Compound	Case	Method	Remark	Number of valence-band holes per acceptor
InSb (F-43m) with Sn replacing 3.12% of the Sb atoms (4.5×10²⁰ cm⁻³)	periodically arranged neutral impurities, cell dimensions from r2SCAN+rVV10 for the undoped crystal, no spin-orbit interaction	TASK on r²SCAN geometries	not checked against measurements	1
GaAlAs2 (P-4m2) with Be on 3.12% of the Al sites (3.4×10²⁰ cm⁻³)	ordered alloy, periodic array of neutral dopants, at the undoped r2SCAN lattice, no spin-orbit coupling	LAK on r²SCAN geometries	not checked against measurements	1
Si₃Ge in the P-4m2 structure with 0.521% substitution of Si by Al (1.9×10²⁰ cm⁻³)	ordered alloy host, neutral dopants in a periodic supercell, site with 2 Si and 2 Ge neighbors, lattice fixed at undoped r2SCAN values, C2v site, without spin-orbit coupling	LAK on r²SCAN geometries	not checked against measurements; another form is close in energy, and other methods may prefer it	1
GaAlAs2 (P-4m2) with Zn on 3.12% of the Al sites (3.4×10²⁰ cm⁻³)	ordered alloy, periodic array of neutral dopants, at the undoped r2SCAN lattice, no spin-orbit coupling	LAK on r²SCAN geometries	not checked against measurements	1
CdTe (F-43m) with Sb replacing 3.12% of the Te atoms (4.5×10²⁰ cm⁻³)	periodically arranged neutral impurities, cell dimensions from r2SCAN+rVV10 for the undoped crystal, no spin-orbit interaction	LAK on r²SCAN geometries	not checked against measurements	1